At the ωB97M-V/SMD//B3LYP-D4 level, the aqueous cleavage of the Ge-Ge bond of Ge(GeH3)(SiH3)(OH)-GeH3 (a cluster model of SiGe) by OH⁻ (3 further explicit waters, etchant at 1 mol/L, associative path) (remark: this method missed its lab check) shows an electronic energy of the product complex relative to the isolated reactants of -41.4 kJ/mol.

At the rev-vdW-DF2 level, H2* + I* → HI* + H* on the aluminum-terminated (110) surface of Al3Ta (remark: not checked against measurements) shows a reaction energy at infinite separation of the adsorbed species of 1.56 eV.

According to r²SCAN ΔSCF on r²SCAN+rVV10 geometries, a surface Zr atom (bonded to 6 O, and to O of the adsorbate; 1.8 Å below the adsorbate-free surface's top heavy atom) beside reacted H2O2 (split into HO2 (on Zr) and H (on O)) on (-111)-oriented monoclinic ZrO2 after surface hydroxylation (4.5 × 10¹⁴ OH/cm² in bridging sites) (adsorption density 0.75 nm⁻²) (remark: its lab check passed, but had no case like this; other products may be lower; less sure for a transition metal in a compound) has a ΔBE(Zr 3d5/2) vs. the substrate peak of -0.01 eV, an initial-state Zr 3d5/2 chemical shift referenced to the substrate signal of -0.08 eV and a final-state (screening) contribution to the Zr 3d5/2 binding energy shift from the substrate line of 0.07 eV.

According to ωB97X-D3(BJ), gaseous MoF5(NH2)⁻ (doublet, anion of: amidopentafluoromolybdenum) has a net Hirshfeld charge on the Mo atom of 0.83 e, a lowest F Hirshfeld atomic charge of -0.38 e, a highest Hirshfeld charge on any F atom of -0.30 e, a Hirshfeld charge of the amido ligand of -0.18 e, a spin population (Hirshfeld) of the molybdenum atom of 0.82 and a lowest Hirshfeld spin population among the fluorine atoms of 0.00.

According to r²SCAN (VASP), Au in an interstitial site at the intrinsic (111) stacking fault in elemental silicon (Fd-3m, no. 227) (net charge +1 e) has a QTAIM charge of Au at the energetically most favorable site in the fault of -1.0 e, a minimum Au–Si separation for the most stable site within the fault of 2.446 angstrom, a Bader charge of Au far from the fault of -0.9 e and a shortest Au–Si bond length far from the fault of 2.447 angstrom.

At the RPBE ΔSCF on r²SCAN+rVV10 geometries level, an N atom (in C6H18N3Si; bonded to 2 C and Si, and to Rh of the surface; one of 2 alike) of reacted SiH(NMe2)3 (split into C6H18N3Si (on Rh) and H (on Rh)) on bare Rh(111) (coverage 1.01 per nm²) (remark: its lab check passed, but had no case like this; other products may be lower) shows a binding energy of the N 1s photoemission line (zero at the Fermi level, calibrated using one measured line) of 398.98 eV.

At the r²SCAN+rVV10 level, m-HfO2(-111), initially bare, θ(HBr) = 0.8 nm⁻² (cell area 1.31 nm²) shows a mean QTAIM (Bader) atomic charge in the starting surface, surface O subsequently bonded to 1 added H of -1.25 e, a mean Bader charge of surface O bonded to 1 added H, after modification of -1.30 e, an initial mean bond distance to back-bonded Hf neighbors, intact bonds, for surface O that takes up 1 added H of 1.968 angstrom and a final mean length of surviving O–Hf back bonds at surface O coordinated by 1 added H of 2.157 angstrom.

According to r²SCAN+rVV10, the reaction OH(surface) + 1/2 Cl2(g) → Cl(surface) + 1/2 O2(g) + 1/2 H2(g) on GaN(0001), with OH on three in four of the top Ga atoms and H2O on the rest, after replacing 1.0 OH per nm² by Cl (1.05 nm² cell) (remark: not checked against measurements; the polar slab has an unscreened field; the starting surface has a lower form) has an average reaction energy from zero to this coverage of 0.87 eV.